DFT results

alpha-quartz SiO2 [P3221], S on O's site next to a vacancy of Si by HSE06 hybrid DFT (remark: S_O–v_Si(-4) may not be converged) → net spin moment (charge -4) 0 μB
polar orthorhombic hafnium(IV) oxide [Pca21], Ta_Hf-Y_Hf by HSE06 hybrid DFT (remark: some electrons of Ta_Hf–Y_Hf(-5) may be the host's own; Ta_Hf–Y_Hf(-5) may not be converged) → net spin moment (charge -5) 1 μB